First-principles data

## interstitially incorporated Ni in amorphous GeSe, charge +3, mean over cells' lowest sites
r2SCAN results
remark: a learned potential made the glass; charge or spin leaves the guest in some cells
Bader charge of Ni: 0.15 e
total magnetic moment: 1 μ_B

## bare NiSi(010), in the setting Pnma, whose b is the shortest axis, surface Ni atom (bonded to 4 Si, and to Cl of the adsorbate; 0.2 Å above the adsorbate-free surface's top heavy atom) beside intact adsorbed AlMeCl2, coverage 0.89 per nm²
r2SCAN on r2SCAN+rVV10 geometries results
remark: the thin slab distorts; the surface is metastable, as it has a lower form; at best metastable, as a reacted form is lower
Bader charge on Ni in the ground state: -0.32 e
QTAIM charge of Ni in the presence of the core hole, including the hole's charge: 0.04 e

## pristine nickel (111) substrate, surface Ni atom (bonded to 9 Ni, and to Mo of the adsorbate; level with the adsorbate-free surface's top heavy atom) beside the adsorbed product of the step MoO2Cl2 → MoO2Cl* + Cl*, coverage 1.20 per nm²
r2SCAN on r2SCAN+rVV10 geometries results
remark: the product may have lower forms
Bader charge on Ni in the ground state: -0.25 e
QTAIM charge of Ni in the presence of the core hole, including the hole's charge: -0.05 e
ground-state spin moment localized on Ni: 0.40 μ_B
μ$_{spin}$(Ni) with the core hole: -0.02 μ_B

## interstitially incorporated Ni in amorphous Al$_{2}$SiO$_{5}$, charge +1, mean over cells
r2SCAN results
remark: a learned potential made the glass
atoms-in-molecules charge of Ni in the pre-migration state: 0.73 e
total spin magnetic moment at the initial NEB endpoint: 1 μ_B
NN distance of Ni (initial state, IS, of the migration path): 1.94 angstrom
E$_{strain}$(IS) of the amorphous host, migration: 0.62 eV